Computed values

Crystal & Space group & Case & Method & Remark & Result \\
\hline
triclinic In5AlP3As3 & P1 & nitrogen-on-phosphorus substitution (N(P)) (site 3 of 3), substitution level 1/6 & r²SCAN & - & substitution energy 0.92 eV \\
orthorhombic tricopper silicide & Pmmn & neutral vacant copper site (Va(Cu)) (site 2 of 2), supercell of 32 atoms, under silicon-rich conditions & vdW-DF2 & doubtful: it includes the strain energy of another functional's geometry & formation enthalpy -0.22 eV \\
c-boron arsenide & - & platinum-on-boron substitution (Pt(B)), substitution level 1/27 & r2SCAN+rVV10 & doubtful: it includes the strain energy of another functional's geometry & substitution energy 2.52 eV \\
Ga6P3As2Sb & Pm & neutral Ga vacancy (site 1 of 6), 24-atom cell & r2SCAN+D3(BJ) & - & max. atomic spin moment m_s 0.237 μB \\
tetragonal Pd5Ag4 & I4/mmm & - & r²SCAN & - & DOS within ~0.4 eV of E_F 0.607 states/eV per atom \\
tetragonal AuInTe2 (0 0 1) surface & I-42m & 6.9-Å-thick slab & optPBE-vdW & - & conduction band minimum below the vacuum level 4.35 eV \\
monoclinic CoVO4 (0 0 1) surface & C2/m & 5.9-Å-thick slab & r2SCAN+rVV10 & - & electron work function 6.00 eV \\
orthorhombic Au2ZnAl2 (0 1 0) surface & Pmmn & 6.5-Å-thick slab & HISS+SOC & doubtful & DOS within ~0.2 eV of E_F 0.209 states/eV per atom \\
tetragonal Mg2RhAu (1 1 0) surface & P4/mmm & 13.7-Å-thick slab & HSE06 & - & theoretical bandgap energy 0.00 eV \\
Cs2GeBr3Cl2I & Cm & - & PET-OMat-S (machine-learned potential) & - & heat of formation -1.32 eV atom⁻¹ \\
tetragonal Ti3GaC (1 0 0) surface & P4/mbm & 11.6-Å-thick slab & PET-OMAD-S (machine-learned potential) & doubtful & surface energy γ 2.27 J/m^2 \\
Sr2FeTaO6 & P21/c & (010) surface, 5.6 Å film & HSE06 & not the ground state & IP 4.96 eV \\
Mg2Ta2Ir3 & R-3m & - & TASK & - & DOS within ~0.4 eV of E_F 0.307 states/eV per atom \\
rhombohedral CoPd3 (11-20) surface & R-3m & 5.4-Å-thick slab & PBEsol & - & DOS within ~0.2 eV of E_F 1.261 states/eV per atom; near-E_F spin polarization -45.90 %; max. atomic spin moment m_s 2.115 μB \\
rhombohedral Ta5Nb2Ni6 (10-11) surface & R-3m & 4.2-Å-thick slab & HISS & - & electron work function 4.30 eV \\
tetragonal Mg3La4Sc (1 1 0) surface & P4/mmm & 11.0-Å-thick slab & r²SCAN & - & DOS within ~0.2 eV of E_F 1.193 states/eV per atom \\